Within r2SCAN+rVV10 with HSE06 band edges, H(i) in MoW7Se16 [P-6m2] is found to have a zero phonon line (hole capture at charge 0) of 1.12 eV, a relaxation energy (hole capture at charge 0) of 0.12 eV, a mean phonon energy (hole capture at charge 0) of 25 meV, a lower bound on the Huang Rhys factor (hole capture at charge 0) of 4.7, a classical barrier to nonradiative capture (hole capture at charge 0) of 2.12 eV and an emission peak if radiative (hole capture at charge 0) of 1.00 eV.
Within r2SCAN+rVV10, neutral Va(S) in 1T-tantalum carbosulfide (S-rich regime) is found to have a unrelaxed formation energy of 3.00 eV and a change of net moment of 0.0 μB.